Computed values

formula & space group & theory & remark & result \\
\hline
MnRh$_2$ & C2/m & WC & not the ground state & atomic volume 13 Å^3/atom \\
V4GaSnC2 & P-6m2 & r²SCAN+SOC & - & formation energy from the elements -0.5 eV/atom \\